Calculated properties

According to r2SCAN, the Mg5Rh4In(110) surface (space group P4/mmm) (6.6 Å thin film) has a work function of 4.28 eV.
According to HSE06, Fe5Al2 (space group R-3m) has a density of states within about 0.4 eV of the Fermi level of 0.311 states/eV per atom, a spin polarisation near the Fermi level of -34.56 % and a largest spin moment on one atom of 3.006 μB.
At the r2SCAN level, double perovskite Sr2InSbO6 shows a lattice constant a of 5.736 Å, a lattice constant b of 5.754 Å, a lattice constant c of 9.926 Å and a β of the conventional cell of 125.2 °.
At the r2SCAN level, a boron-on-carbon substitution in Ti2RhC (space group R-3m) (1 out of 7) shows a density of states within about 0.4 eV of the Fermi level of 0.648 states/eV per atom.
At the r2SCAN level, CoPt3Ni2 (space group C2/m) shows a net magnetic moment of 0.79 μB per atom.
At the PBEsol level, Sr substituting for K in K2TaNbO6 (space group Imm2) (1 in 8) shows a computed widest gap near the Fermi level of 1.938 eV and a computed gap between filled and empty levels of 0.000 eV. In experiments on undoped KTa0.5Nb0.5O3 (alloy), the band gap is 3.6 eV.
According to PBEsol, a (10-11) surface slab of Mg2LaAs2 (around 10 Å in thickness, indices relative to the ordered structure's axes, outermost As exchanged for P) has a computed band gap of 0.00 eV.
According to HSE06, a neutral lead self-interstitial in Pb2Sn4Se5Te (space group P3m1) (vs. pure elements, 36 atoms/cell) (remark: doubtful: it includes the strain energy of another functional's geometry) has a formation energy of 1.93 eV.
At the OFR2 level, Ca2BiPO6 (space group Cmc21) shows a volume of 13.9 Å³ per atom.
At the HISS level, a zinc-on-platinum substitution in RuRh2Pt (space group I4/mmm) (doped with 20% zinc) shows a density of states within about 0.4 eV of the Fermi level of 0.675 states/eV per atom.
According to HSE06+D3, HfZr2S6 (space group R-3) has a computed smallest direct gap of 2.338 eV.
At the PBEsol+DMFT level, a neutral nitrogen self-interstitial in NbMoN2 (space group Pmma) (32-atom supercell) shows a largest lasting moment of a d shell in the paramagnet of 0.120 μB and a largest instantaneous moment of a d shell of 1.675 μB.